Computed values

| crystal | space group | method | result |
|---|---|---|---|
| AgCdCl4 | P21/c | r2SCAN+rVV10 | in-plane m_e* 12 mₑ; n-type DOS effective mass 10 mₑ; effective density of states in the conduction band at room temperature 8.2e+20 cm^-3; energy of the next same-spin conduction band above the lowest conduction band 0.00 eV; hole effective mass m_p* 7.2 mₑ; hole effective mass parallel to the layers 8.1 mₑ |
| CuPO3F·2H2O | #14 | r2SCAN+rVV10 | in-plane m_e* 18 mₑ; n-type DOS effective mass 21 mₑ; effective density of states in the conduction band at room temperature 2.4e+21 cm^-3; energy of the next same-spin conduction band above the lowest conduction band 0.00 eV; hole effective mass m_p* 8.1 mₑ; hole effective mass parallel to the layers 5.4 mₑ |
| LiH2SeI | Pmma | r2SCAN+rVV10 | in-plane m_e* 0.89 mₑ; n-type DOS effective mass 0.62 mₑ; effective density of states in the conduction band at room temperature 1.2e+19 cm^-3; ΔE to next CB 0.14 eV; hole effective mass m_p* 1.1 mₑ; hole effective mass parallel to the layers 1.3 mₑ |
| Mg5GeBr12 | C2/m | r2SCAN+rVV10 | in-plane m_e* 0.53 mₑ; n-type DOS effective mass 1.0 mₑ; effective density of states in the conduction band at room temperature 2.6e+19 cm^-3; ΔE to next CB 0.45 eV; hole effective mass m_p* 2.9 mₑ; hole effective mass parallel to the layers 2.1 mₑ |
| MnHCl4 | C2/c | r2SCAN+U+rVV10 | in-plane m_e* 1.9 mₑ; n-type DOS effective mass 5.2 mₑ; effective density of states in the conduction band at room temperature 3e+20 cm^-3; energy of the next same-spin conduction band above the lowest conduction band 0.00 eV; hole effective mass m_p* 8.7 mₑ; hole effective mass parallel to the layers 5.9 mₑ |
| BiPaS4 (bismuth protactinium sulfide) | #12 | r2SCAN+rVV10 | in-plane m_e* 1.8 mₑ; n-type DOS effective mass 6.6 mₑ; effective density of states in the conduction band at room temperature 4.3e+20 cm^-3; ΔE to next CB 0.11 eV; hole effective mass m_p* 0.72 mₑ; hole effective mass parallel to the layers 0.56 mₑ |
| tin(II) phenylphosphonate (C6H5O3PSn) | #9 | r2SCAN+rVV10 | in-plane m_e* 1.9 mₑ; n-type DOS effective mass 4.2 mₑ; effective density of states in the conduction band at room temperature 2.2e+20 cm^-3; ΔE to next CB 0.00 eV; hole effective mass m_p* 7.5 mₑ; hole effective mass parallel to the layers 5.0 mₑ |
| ZrGeTe4 | #36 | r2SCAN+rVV10 | in-plane m_e* 0.37 mₑ; n-type DOS effective mass 0.67 mₑ; effective density of states in the conduction band at room temperature 1.4e+19 cm^-3; ΔE to next CB 0.00 eV; hole effective mass m_p* 0.49 mₑ; hole effective mass parallel to the layers 0.45 mₑ |
| MnCrCl6 | C2 | r2SCAN+U+rVV10 | in-plane m_e* 16 mₑ; n-type DOS effective mass 9.5 mₑ; effective density of states in the conduction band at room temperature 7.3e+20 cm^-3; energy of the next same-spin conduction band above the lowest conduction band 1.73 eV; hole effective mass m_p* 3.6 mₑ; hole effective mass parallel to the layers 4.0 mₑ |
| MnZrS4 (manganese zirconium sulfide) | #10 | r2SCAN+rVV10 | in-plane m_e* 0.78 mₑ; n-type DOS effective mass 2.7 mₑ; effective density of states in the conduction band at room temperature 1.1e+20 cm^-3; energy of the next same-spin conduction band above the lowest conduction band 0.23 eV; hole effective mass m_p* 0.98 mₑ; hole effective mass parallel to the layers 1.9 mₑ |
| IrI4 | C2/m | r2SCAN+rVV10 | in-plane m_e* 1.7 mₑ; n-type DOS effective mass 2.6 mₑ; effective density of states in the conduction band at room temperature 1.1e+20 cm^-3; ΔE to next CB 0.08 eV; hole effective mass m_p* 1.0 mₑ; hole effective mass parallel to the layers 1.2 mₑ |
| InSnVF6 | P1 | r2SCAN+U+rVV10 | in-plane m_e* 16 mₑ; n-type DOS effective mass 15 mₑ; effective density of states in the conduction band at room temperature 1.4e+21 cm^-3; energy of the next same-spin conduction band above the lowest conduction band 1.05 eV; spin splitting between the conduction band edges 1.22 eV; hole effective mass m_p* 4.3 mₑ |
| C7H7ClCuN | P21/c | r2SCAN+rVV10 | in-plane m_e* 10 mₑ; n-type DOS effective mass 12 mₑ; effective density of states in the conduction band at room temperature 1.1e+21 cm^-3; ΔE to next CB 0.00 eV; hole effective mass m_p* 8.3 mₑ; hole effective mass parallel to the layers 6.4 mₑ |
| Y(OH)2Cl | P21/m | r2SCAN+rVV10 | in-plane m_e* 1.2 mₑ; n-type DOS effective mass 1.1 mₑ; effective density of states in the conduction band at room temperature 3e+19 cm^-3; ΔE to next CB 0.81 eV; hole effective mass m_p* 1.7 mₑ; hole effective mass parallel to the layers 1.3 mₑ |
| In2S3 | C2/m | r2SCAN+rVV10 | in-plane m_e* 0.22 mₑ; n-type DOS effective mass 0.21 mₑ; effective density of states in the conduction band at room temperature 2.5e+18 cm^-3; ΔE to next CB 0.75 eV; hole effective mass m_p* 1.7 mₑ; hole effective mass parallel to the layers 1.5 mₑ |
| BaSnF4 | Cmcm | r2SCAN meta-GGA | in-plane m_e* 1.0 mₑ; n-type DOS effective mass 3.9 mₑ; effective density of states in the conduction band at room temperature 1.9e+20 cm^-3; ΔE to next CB 1.75 eV; hole effective mass m_p* 2.5 mₑ; hole effective mass parallel to the layers 1.7 mₑ |